According to harmonic transition-state theory on r2SCAN+rVV10//rev-vdW-DF2, the reaction CHOH* → HCO* + H* on Mo(110) (remark: the same calculation in rev-vdW-DF2 missed its lab check on barriers) has a log10(k_f/s⁻¹) at 200 °C of 8.0, a log10(k_f/s⁻¹) at 300 °C of 9.0, a log10(k_f/s⁻¹) at 400 °C of 9.7 and a log10 of the backward rate constant in site⁻¹ s⁻¹ at 300 °C and unit coverages of -5.7.
According to harmonic transition-state theory on RPBE//rev-vdW-DF2, decomposition of surface-bound CH3O to HCHO* and H* on Ru/Si-terminated CsCl-type RuSi (110) has a log10(k_f/s⁻¹) at 200 °C of -0.1, a log10(k_f/s⁻¹) at 300 °C of 2.0, a log10(k_f/s⁻¹) at 400 °C of 3.5 and a log10 of the backward rate constant in site⁻¹ s⁻¹ at 300 °C and unit coverages of 8.5.